Calculated properties

| Formula | System | Functional | Remark | Result |
|---|---|---|---|---|
| wurtzite Al0.67Sc0.33N with Mg on 2.08% of the cation sites and O on 2.08% of the anion sites | stress-free, one quasi-random Al31Sc16MgN47O cell, single domain | r²SCAN+rVV10 | this method missed its lab check | piezoelectric coefficient d33 26.0 pm/V; piezoelectric coefficient d31 -9.3 pm/V; piezoelectric coefficient d15 -2.3 pm/V; film piezoelectric modulus d33,f under substrate clamping, along c 13.35 pm/V |
| polar orthorhombic (space group No. 29) HfO2 co-substituted with Y (3.12% of cation sites) and Gd (3.12% of cation sites) plus compensating O-site vacancies (1.56% of O sites) | 0 GPa, Hf30YGdO63 quasirandom supercell, single configuration, single domain, 1-axis on the long axis, 3-axis on the polarization vector as defined from cubic fluorite | HSE | not checked against measurements | piezoelectric coefficient d33 -1.7 pm/V; piezoelectric coefficient d31 -3.5 pm/V; piezoelectric coefficient d32 -1.7 pm/V; piezoelectric coefficient d15 -3.6 pm/V; piezoelectric coefficient d24 5.4 pm/V; film piezoelectric modulus d33,f under substrate clamping, along c -3.17 pm/V |
| Sc-doped wurtzite GaN with Sc on 33.3% of cation sites, confined to alternate (0001) planes | fully relaxed Ga32Sc16N48 supercell, single-domain | r²SCAN+rVV10 | this method missed its lab check | piezoelectric coefficient d33 8.1 pm/V; piezoelectric coefficient d31 -3.4 pm/V; piezoelectric coefficient d15 -4.5 pm/V; film piezoelectric modulus d33,f under substrate clamping, along c 5.00 pm/V |
| wz-Al0.67Sc0.33N alloyed with P at an anion fraction of 4.17% | fully relaxed, single Al32Sc16P2N46 SQS, single domain | GGA-PBEsol | the same calculation in r2SCAN+rVV10 missed its lab check | piezoelectric coefficient d33 17.8 pm/V; piezoelectric coefficient d31 -6.5 pm/V; piezoelectric coefficient d15 -2.9 pm/V; film piezoelectric modulus d33,f under substrate clamping, along c 10.56 pm/V |
| wurtzite Al0.67Sc0.33N alloyed with Gd at 2.08% of the cation sites | fully relaxed, single Al31Sc16GdN48 SQS, single domain | r²SCAN+rVV10 | this method missed its lab check | piezoelectric coefficient d33 23.5 pm/V; piezoelectric coefficient d31 -8.5 pm/V; piezoelectric coefficient d15 -2.6 pm/V; film piezoelectric modulus d33,f under substrate clamping, along c 12.36 pm/V |
| Hf0.5Zr0.5O2:Al (Pca2₁, 18.8% cation-site substitution, 4.69% of O sites vacant for charge balance) | 0 GPa, Hf13Zr13Al6O61 quasirandom supercell, single configuration, single domain, 1-axis on the long axis, 3-axis on the polarization vector as defined from cubic fluorite | r²SCAN | not checked against measurements | piezoelectric coefficient d33 -4.3 pm/V; piezoelectric coefficient d31 -2.5 pm/V; piezoelectric coefficient d32 -1.5 pm/V; piezoelectric coefficient d15 -1.3 pm/V; piezoelectric coefficient d24 6.0 pm/V; film piezoelectric modulus d33,f under substrate clamping, along c -5.36 pm/V |
| wurtzite AlN with Sc on 33.3% of the cation sites, with the dopants filling adjacent basal planes in turn | stress-free, Al32Sc16N48 cell, single domain | GGA-PBEsol | - | piezoelectric coefficient d33 12.1 pm/V; piezoelectric coefficient d31 -4.9 pm/V; piezoelectric coefficient d15 -5.6 pm/V; film piezoelectric modulus d33,f under substrate clamping, along c 7.07 pm/V |
| wurtzite AlN with Y on 8.33% of the cation sites, with the dopants filling adjacent basal planes in turn | stress-free, Al44Y4N48 cell, single domain | GGA-PBEsol | the same calculation in r2SCAN+rVV10 missed its lab check | piezoelectric coefficient d33 7.7 pm/V; piezoelectric coefficient d31 -3.2 pm/V; piezoelectric coefficient d15 -4.7 pm/V; film piezoelectric modulus d33,f under substrate clamping, along c 5.33 pm/V |
| wurtzite Al0.67Sc0.33N alloyed with Y at 8.33% of the cation sites | fully relaxed, single Al28Sc16Y4N48 SQS, single domain | r²SCAN | the same calculation in r2SCAN+rVV10 missed its lab check | piezoelectric coefficient d33 25.0 pm/V; piezoelectric coefficient d31 -9.3 pm/V; piezoelectric coefficient d15 -2.8 pm/V; film piezoelectric modulus d33,f under substrate clamping, along c 12.72 pm/V |
| polar orthorhombic (Pca21) ZrO2 with Tb on 6.25% of the cation sites and compensating vacancies on 1.56% of the O sites | stress-free, one quasi-random Zr30Tb2O63 cell, single domain, axis 1 the long one and 3 along the polarization as counted from fluorite | DFT-LDA | not checked against measurements | piezoelectric coefficient d33 -3.0 pm/V; piezoelectric coefficient d31 3.2 pm/V; piezoelectric coefficient d32 -4.3 pm/V; piezoelectric coefficient d15 0.9 pm/V; piezoelectric coefficient d24 12.5 pm/V; film piezoelectric modulus d33,f under substrate clamping, along c -3.43 pm/V |
| wurtzite AlN alloyed with Dy at 4.17% of the cation sites | fully relaxed, single Al46Dy2N48 SQS, single domain | HSE | the same calculation in r2SCAN+rVV10 missed its lab check | piezoelectric coefficient d33 6.1 pm/V; piezoelectric coefficient d31 -2.5 pm/V; piezoelectric coefficient d15 -3.0 pm/V; film piezoelectric modulus d33,f under substrate clamping, along c 4.48 pm/V |
| wurtzite AlN doped with Be on 6.25% of cation sites and charge-compensated by vacancies on 2.08% of the N sites | fully relaxed, single Al45Be3N47 SQS, single domain | r²SCAN | the same calculation in r2SCAN+rVV10 missed its lab check | piezoelectric coefficient d33 5.3 pm/V; piezoelectric coefficient d31 -2.1 pm/V; piezoelectric coefficient d15 -2.2 pm/V; film piezoelectric modulus d33,f under substrate clamping, along c 4.14 pm/V |